First-principles data

SnAgBaNaTe₂S₂ in C2 was studied in SCAN (remark: doubtful: it includes the strain energy of another functional's geometry), where its energy of mixing from NaBaAgSnS4 and NaBaAgSnTe4 in the I-4 structure equals 14.67 meV/atom.